Simulation summary

Co4Hf2SiGe3 [Amm2]
functional: optB88-vdW
density of states N(E) averaged over approximately EF ± 0.4 eV: 0.653 states/eV per atom

KInSe [#63]
functional: TASK
calculated minimum direct energy gap: 0.605 eV

Ca2Zn2In [#127], Mg substituting for In (MgIn), 1 out of 6
functional: DFT (r2SCAN)
cell parameter a: 7.683 Å
unit-cell edge length c: 4.138 Å
doped-site bond distance d_avg, averaged over the 4 nearest neighbours: 3.025 Å
ΔV_atom/V_atom: 0.525 %

Rb2CoF4(001) surface [#139], 6.8 Å thick film
functional: PBEsol+DMFT
largest long-lived d-shell local moment in the paramagnetic state: 2.929 μ_B
maximum short-time (τ = 0) d-shell moment: 2.941 μ_B